Computed values

r²SCAN predicts that S_{I} in Rb3OI in Pm-3m (1 in 8) has a ΔE_sub of 1.07 eV.
HSE06+D3(BJ) predicts that PuBr3 (plutonium bromide) in Cmcm has a maximum spin magnetic moment on a single atom of 4.815 Bohr magnetons.